| compound | system | theory | remark | average energy of the spin-minority Fe d-derived level within the conduction band, referenced to the valence-band maximum [eV] | bottom of the minority-spin iron d level in the conduction band above the valence band edge [eV] | minority-spin Fe d CB-resonance top, E − E_VBM [eV] | occupation of the minority-spin Fe d state in the CB [%] | localisation on Fe of the minority-spin Fe d level resonant in the conduction band [%] |
|---|---|---|---|---|---|---|---|---|
| 2H-MoS2 (P63/mmc) with Fe on 4.17% of the Mo sites (7.7×10²⁰ cm⁻³) | bulk layered crystal, periodic array of neutral dopants, at the undoped r2SCAN+rVV10 lattice, site symmetry mm2, no spin-orbit coupling | r²SCAN on r²SCAN+rVV10 geometries | not checked against measurements; another form is close in energy, and other methods may prefer it | 1.04 | 0.49 | 1.56 | 0.0 | 46 |